- GaZr2C in R3m: r²SCAN+SOC (remark: doubtful: it includes the strain energy of another functional's geometry) ΔEf -0.83 eV/atom
- Ga13C2 in R-3m: r²SCAN+SOC ΔEf 0.15 eV/atom
- Ga2AlInP3Sb in Pm: r2SCAN ΔEf -0.39 eV/atom
- Sc4Te5Se in C2: AM05 (remark: doubtful: it includes the strain energy of another functional's geometry) ΔEf -1.27 eV/atom
- CuAgScY in F-43m: rev-vdW-DF2 (remark: doubtful: it includes the strain energy of another functional's geometry) ΔEf -0.27 eV/atom
- Hg2MgSeTe2 in Cm: PBEsol ΔEf -0.40 eV/atom
- Hg2ZnSe3 in P1: rev-vdW-DF2 ΔEf -0.26 eV/atom
- Y2Si2O7 in P43212: TM ΔEf -3.34 eV/atom
- Ag6La2Ca in P6/mmm: vdW-DF2 (remark: doubtful: it includes the strain energy of another functional's geometry) ΔEf -0.32 eV/atom
- BiSrO3 in R3: PBEsol ΔEf -1.91 eV/atom
- GaInPd4Sr2 in C2/c: r2SCAN ΔEf -0.72 eV/atom
- Co6NiAgCu4 in Cm: BLYP (remark: doubtful: it includes the strain energy of another functional's geometry) ΔEf 0.21 eV/atom